Within RPBE//r2SCAN+rVV10, the etch step (*Ge)(*GeH)GeF2 + H2O(g) → (*Ge)GeF2(OH) + *GeH2 (H2O breaking the Ge-Ge chain bond; once the site has reacted with 1 HF) on Ge(110) surface with each topmost Ge atom bonded to one H atom (simulation box with 1.36 nm² in-plane area) (remark: r2SCAN+rVV10 missed its lab check on barriers) is found to have an activation energy E_a with respect to the adsorbed reactant state of 1.77 eV, a barrier height relative to the separated reactants of 1.73 eV and an E_a,rev of 0.73 eV. Within detailed balance with unit sticking on RPBE//rev-vdW-DF2, adsorbed Al(C2H5)2Cl on the Al/Cu-terminated (001) facet of the η2 phase of CuAl (lattice parameters a > c > b) (remark: the same calculation in rev-vdW-DF2 missed its lab check on binding energies) is found to have a log10 of the desorption rate constant in s⁻¹ at 200 °C of 11.1, a log10 of the desorption rate constant in s⁻¹ at 300 °C of 12.2 and a log10 of the desorption rate constant in s⁻¹ at 400 °C of 13.0. An interstitial ruthenium atom (Ru_i) in InAl3As4 (P-43m) (alloy with an ordered atomic arrangement) was studied in DD-RSH-CAM (remark: a lower state may be missing; this method missed its lab check on levels), where its zero-phonon line energy E_ZPL for capture of an electron by the defect with charge +1 equals 1.47 eV, its lattice reorganization energy λ (e⁻ capture, initial q = +1) equals 0.23 eV, its average phonon energy for electron capture in charge state +1 equals 27 meV, its lower bound on the HR factor for electron capture at charge +1 equals 8.6, its classical barrier for nonradiative electron capture in the +1 charge state equals 1.69 eV and its emission maximum assuming radiative electron capture by a center of charge +1 equals 1.24 eV. Within RPBE//r2SCAN+rVV10, the reaction CCTBA → CO* + C11H10Co2O5* (dissociative adsorption) on clean tungsten (110) surface (slab model with a 1.13 nm² lateral cell) (remark: r2SCAN+rVV10 missed its lab check on barriers; a higher saddle may lie on the way; the saddle may be that of another motion) is found to have an energy barrier measured from the adsorbed state of 2.29 eV, a transition state energy with respect to the isolated reactants of -1.59 eV and an E_a,rev of 0.48 eV. A carbon–hydrogen defect pair (C_B–H_i) in BN (F-43m) (charge -1, spin 1/2, about Cs symmetry, nucleus: B with 4 N at 1.49 to 1.59 Å, 2.38 Å from the atom with the most spin) was studied in DFT-HSE06 (remark: this charge is never the stable one; in a test radical the isotropic part was over 25% off the all-electron value), where its ¹¹B Fermi contact term A_iso equals 5.39 MHz and its axial part b of the boron-11 hyperfine tensor (where A∥ = a + 2b) equals 1.90 MHz. A vanadium-on-yttrium substitution in Y3Al5O12 garnet was studied in DFT-HSE06 (remark: this method missed its lab check on levels), where its ZPL (h⁺ capture at q = -1) equals 4.41 eV, its reorganization energy for hole capture by the q = -1 defect equals 1.21 eV, its average phonon energy for hole capture in charge state -1 equals 68 meV, its lower-bound Huang-Rhys factor for capture of a hole by the defect with charge -1 equals 17.8, its classical barrier for nonradiative hole capture in charge state -1 equals 2.13 eV and its peak photon energy emitted if hole capture by the -1 charge state is radiative equals 3.21 eV. A fluorine–lanthanum defect pair (F_O–La_Zr) in HfZrO4 (Pc) (polar orthorhombic phase, Hf and Zr in alternate (001) planes, charge +1, spin 1/2, on the O site with 2 Hf and 1 Zr at a mean 2.11 Å, about C1 symmetry, nucleus: O with 1 O at 2.07 Å, 1 Hf at 2.09 Å, 1 Zr at 2.12 Å and 1 La at 2.32 Å, with the most spin) was studied in r2SCAN on HSE06 geometries (remark: a lower, rearranged state exists), where its C_Q(¹⁷O) equals -8.05 MHz and its N↑ − N↓ in the atom's Voronoi cell equals 0.489 electrons. the gas-phase ligand exchange Rh(acac)(cod) + BCl3 → Rh(cod)Cl + BCl2OC(CH3)(CHC(CH3)(O)) (acac: acetylacetonate, cod: 1,5-cyclooctadiene) was studied in PW6B95-D3(BJ)//ωB97X-D3(BJ) (remark: not checked against measurements), where its ΔH_TS (298 K, singlet, step 1 of 2, vs. separated reactants) equals -7.9 kJ mol⁻¹. A zirconium-on-aluminum substitution (Zr_Al) in OsAl (Pm-3m) was studied in DFT-r2SCAN, where its net Bader charge of zirconium equals 1.67 e, its magnetic moment on the Zr atom equals 0 μB, its defect relaxation volume equals 9.0 Å³, its minimum Zr-Os distance equals 2.69 angstrom and its minimum Zr-Al distance equals 3.00 angstrom. the reaction TiCpCl3(g) + 2 SiCl4(g) + 13 H2(g) → TiSi2(s) + 5 CH4(g) + 11 HCl(g) was studied in ωB97M-V with measured sublimation enthalpies and rev-vdW-DF2's formation energy of the solid (remark: this method missed its lab check), where its enthalpy of reaction at 298 K equals 2.86 eV. Within HSE06 ΔSCF on r2SCAN geometries, a Ga atom (neighbours O at 1.90, 1.91, 1.97 and 2.02 Å; H at 1.72 Å; nearest metal Ga at 3.11 Å; 1.72 Å from the defect) at an O vacancy with one H 4.4 Å away (charge +1; as H on metal; the missing O was bonded to 1 In and 2 Ga; the metals nearest to the vacant site are Ga at 2.1 Å, Ga at 2.5 Å, In at 2.7 Å, In at 3.1 Å and Ga at 3.2 Å) in amorphous ternary oxide containing indium and gallium in a mole ratio of 2 to 1 (remark: not checked against measurements; a learned potential made the glass; without the cell's charged background, about 0.2 eV higher per unit of positive charge) is found to have a Ga 2p core-level binding energy shift relative to the Ga average in the defect-free film of 0.01 eV. the gas-phase dissociation VH(OEt)3 → V(OEt)3 + H was studied in B2GP-PLYP-D3(BJ)//ωB97X-D3(BJ) (remark: not checked against measurements), where its BDE at 0 K equals 2.29 eV. Within r2SCAN+rVV10 on rev-vdW-DF2 geometries, an ordered monolayer of the sulfonic acid C8H18O3S (R-SO3H → RSO3* + H*, R = octyl, H* on a surface anion) on pristine (001) facet of monoclinic-phase ZrO2 (packing density 3.73 molecules/nm², 1 per supercell) (remark: not checked against measurements; the surface may rebuild to a lower form) is found to have a ΔE_rxn per molecule (vs uncoated surface + gas, negative if favourable) of -3.63 eV. SiCl2CH2CHCH2* dissociation to SiClCH2CHCH2* and Cl* on NiSi(010) with mixed Ni/Si termination (indexed with b < a < c) was studied in rev-vdW-DF2, where its length of the breaking Si-Cl bond in the transition state equals 3.21 angstrom, its magnitude of the imaginary frequency at the transition state in the rigid-slab approximation equals 33 cm-1, its q_Bader(ads) at the TS equals -1.63 e and its ZPE correction to E_a,fwd equals -0.02 eV. Ge-Ti co-doped m-ZrO2 (P21/c), 6.25 cat% Ge and 6.25 cat% Ti (stress-free, Zr28Ge2Ti2O64 SQS supercell, one configuration) was studied in DFT (LDA) (remark: not checked against measurements), where its mean high-frequency relative permittivity equals 5.40. An isolated [0001] nanowire with a diameter of 0.46 nm, made of Re (P63/mmc) (5 atoms/cell) was studied in PBEsol on rescaled r2SCAN geometries (remark: the relaxation wasn't fully converged), where its density of states at the Fermi level equals 1.18 states/(eV atom). The etch step (*O)SiF3 + CH3F(g) → *OCH3 + SiF4(g) (CH3F breaking the last Si-O back bond; once the site has reacted with 1 HF) on α-quartz SiO2(0001) with 9.7 F per nm² (1.44 nm² cell) was studied in r2SCAN+rVV10 (remark: this method missed its lab check on barriers; a barrierless path may exist; a higher saddle may lie on the way; other bonds change too; the saddle covers only a later part of the step; the saddle covers only part of the step), where its energy barrier for the back reaction from the adsorbed product complex equals 3.27 eV. Within rev-vdW-DF2, the band of the C-C stretch of CH3 bonded to C (2 modes per cell) at the reacting site after the step ZnEt* → Zn* + Et* (earlier: ZnEt2 dissociates at its bond to Et) on pristine Ru(0001) slab (computational cell 1.0 nm² in area) (remark: not checked against measurements; the product may have lower forms) is found to have an infrared band strength per cell for out-of-plane polarisation of 1.1 km/mol. the elementary step Al(CH3)F* + * → AlF* + CH3* on Al-terminated NiAl(100) was studied in r2SCAN+rVV10//rev-vdW-DF2 (remark: this method puts whole depositions too far uphill), where its reaction energy with each species adsorbed separately equals -0.26 eV. Within r2SCAN+rVV10, a Cl atom (bonded to Ta; Cl-Ta 2.23 Å) of intact adsorbed TaCl5 on F–Si(100)(2×1) with one Si–F bond per dimer atom (surface coverage 0.85 nm⁻²) is found to have a z − z(top heavy atom of the adsorbate-free surface) of 3.0 angstrom. Within DD-r2SCAN, a sulfur–vacancy defect pair (S_O–V_O) in monoclinic HfO2 (energetically preferred configuration in each charge state) (remark: not checked against measurements) is found to have a minimum eigenvalue of the elastic dipole tensor P(q = +2), electron chemical potential at the VBM (positive for a defect that expands the host) of 6.1 eV, a P_2 (principal elastic dipole components ordered P_1 ≤ P_2 ≤ P_3, positive = expansive), q = +2, E_F = E_VBM of 12.6 eV and a largest eigenvalue of the defect force-dipole tensor at charge +2, with the Fermi level at the valence band edge (positive when the defect expands the lattice) of 17.1 eV. Within HSE06 (relaxed in HSE06) + transition-state theory with r2SCAN prefactors, interstitial H in amorphous In-Ga-Zn oxide (In:Ga:Zn = 1:3:2) (168-atom sample no. 3) (remark: a learned potential made the glass; the activation energy is too high, to judge by measurements) is found to have an activation energy E_a for diffusion of the defect with charge +1 between 100 and 400 °C of 1.55 eV and a log10 of the pre-exponential factor of the diffusion coefficient in cm²/s, q = +1, from 100 to 400 °C of -2.3. An In atom (bonded to 6 O at 2.10 to 2.25 Å) in a-In–Ga–Zn–O with cation ratio In:Ga:Zn = 3:2:1 (defect-free, melt-quenched sample 4) was studied in HSE06 on r2SCAN geometries (remark: such values missed their lab check, which had only other elements; a learned potential made the glass), where its C_Q(¹¹⁵In) equals -179 MHz. Mn on Y's site in cubic Y2O3 (Ia-3) (on the Y site with 6 O neighbours at a mean 2.28 Å, net spin 3 μB at charge +1 and 4 μB at charge 0) was studied in DD-r2SCAN (remark: such values missed their lab check), where its energy released on relaxing charge state +1 from the equilibrium geometry of charge state 0 to its own equals 1.50 eV, its Huang–Rhys S of the final charge state +1 after a vertical transition at the geometry of charge state 0 equals 33, its effective vibrational energy ħΩ of the charge +1 state along the +1/0 configuration coordinate equals 42 meV, its energy released on relaxing charge state 0 from the equilibrium geometry of charge state +1 to its own equals 1.72 eV, its Huang–Rhys S of the final charge state 0 after a vertical transition at the geometry of charge state +1 equals 48 and its effective vibrational energy ħΩ of the charge 0 state along the +1/0 configuration coordinate equals 32 meV.